First-principles data

- rhombohedral Ga4AlP3As2 (R3m, No. 160): PBEsol isotropic aggregate VS 3.324 km/s, Debye temperature derived from elastic moduli 397.1 K
- trigonal Hg2Mg4S3Se3 (P3m1, No. 156): r2SCAN lowest zone-center optical phonon frequency (negative if imaginary) 19.13 cm⁻¹
- hexagonal Ti4ZnInO2 (P-6m2, No. 187), +1.2% (10-10) biaxial strain: PBEsol (remark: without LO-TO splitting) maximum zone-center phonon frequency (no LO-TO splitting) 498 cm⁻¹
- trigonal Sc2S (P-3m1, No. 164): WC lowest zone-center optical phonon frequency (negative if imaginary) 178.9 cm⁻¹
- rhombohedral Li2NaInCl6 (R3, No. 146): GW (G₀W₀@HSE06) computed smallest direct gap 6.871 eV
- monoclinic Hf2Mo (C2/m, No. 12): rSCAN D(E) averaged from about 0.2 eV below to about 0.2 eV above EF 1.271 states/eV per atom, average electron speed at the Fermi level 3.558 10⁵ m/s
- MnInSn (I4mm): WC net magnetization 1.1 μ_B/atom
- Hg2SeS (P-4m2): LDA formation energy referenced to the F-43m phases of HgSe and HgS 4.903 meV per atom